crystal & space group & lab value & method & remark & formation energy from the elements [eV/atom] \\
\hline
ZnSnAs2 & R3m & ZnSnAs2 (I-42d): formation enthalpy = -58.6 kJ/mol & DFT (PBEsol) & doubtful: it includes the strain energy of another functional's geometry & -0.11 \\